{"formula": "Pt3SSe5", "sg": "R3", "case": "Bi substituting for Se (site 2 of 3), 5% Bi", "xc": "r²SCAN+D3(BJ)", "density of states within about 0.4 eV of the Fermi energy [states/eV per atom]": 0.173}
{"formula": "orthorhombic ordered Hf0.5Ti0.5O2", "sg": "P2_12_12, No. 18", "xc": "DFT (PBEsol)", "volume per atom [Å^3/atom]": 11.2}